Computed values

Compound	Space group	System	Functional	Remark	Fe site-projected magnetic moment inside the PAW augmentation sphere, defect charge +2 [μB]	Fe site-projected magnetic moment inside the PAW augmentation sphere, defect charge +1 [μB]	Fe site-projected magnetic moment inside the PAW augmentation sphere, defect charge 0 [μB]	Fe site-projected magnetic moment inside the PAW augmentation sphere, defect charge -1 [μB]
MgAl2O4 spinel	Fd-3m	interstitial Fe	r2SCAN meta-GGA	a lower state may be missing	3.54	2.79	1.91	1.08